We ran r2SCAN on La₅Sn₂ (C2/c, monoclinic) and found that its total DOS at the Fermi energy calculated with SOC is 1.00 per eV per atom. When PdAgSn₄ (P4/mmm, tetragonal) is calculated with r2SCAN, the total DOS at the Fermi energy calculated with SOC is 0.38 per eV per atom. We ran r2SCAN on Ta₂NbB₂ (P4/mbm, tetragonal) and found that its total DOS at the Fermi energy calculated with SOC is 0.25 per eV per atom and its E_coh with spin-orbit coupling is 7.48 eV atom⁻¹. When Ba₂Pt₆InGe (C2/m, monoclinic) is calculated with r2SCAN, the total DOS at the Fermi energy calculated with SOC is 0.37 per eV per atom.